First-principles data

Within rVV10, manganese rhodium oxide (MnRhO4) [#4] is found to have an average Rh-site bond length (6 nearest neighbors) of 2.021 Å.
Within r²SCAN, ruthenium rhodium iron phosphide (RuRhFe2P4) [#6] is found to have an average Rh-site bond length (6 nearest neighbors) of 2.431 Å.